Simulation summary

Pb2ZnS3 (lead zinc sulfide) in Immm, No. 71 was studied in LDA, where its calculated energy band gap equals 0.00 eV.
Within HSE06, Pt7In in Fm-3m is found to have a calculated energy band gap of 0.00 eV.